ZnHf₂ (space group I4/mmm, No. 139) | DFT (LDA) | density of states within about 0.4 eV of the Fermi energy 0.764 states/eV per atom
Pd₄YCaSi₂P₂ (space group P4mm, No. 99), 1/1 SL | MN15-L (remark: doubtful: the k-mesh, or the interpolation on it, may be too coarse) | density of states within about 0.4 eV of the Fermi energy 0.377 states/eV per atom
MoWCr10 (space group Pmmm), 1 + 1 superlattice | DFT-r2SCAN | crystallographic density Dx 9.162 g/cc | average distance from each atom to its closest neighbor 2.444 Å | cell parameter a 2.894 Å | lattice parameter b 4.097 Å | lattice parameter c 12.22 Å | average distance from Mo to its 8 nearest neighbors 2.531 Å
LaSc3P4 (space group Cmmm) | DFT-HSE06 | density of states within about 0.4 eV of the Fermi energy 0.076 states/eV per atom
NbTaB₃ (space group C2/m, No. 12), 2/2 SL | PET-OMat-S (machine-learned potential) | ΔHf -0.7 eV/atom
Ga₂TiCd (space group P4/mmm, No. 123) | DFT-r2SCAN | density of states within about 0.4 eV of the Fermi energy 0.351 states/eV per atom | polycrystalline shear modulus in the Voigt-Reuss-Hill approximation 53.26 GPa | VRH-averaged elastic modulus E 136.2 GPa | C11 172.1 GPa | C12 68.30 GPa | C13 64.02 GPa
VFe2Ni2 (space group C2/m) | DFT-r2SCAN (remark: not the ground state; doubtful) | magnetic moment 0.9 Bohr magnetons per atom
Ag₂CaSrAs₂ (space group P3̄m1, No. 164) | DFT-r2SCAN | atomic volume 24 Å³/atom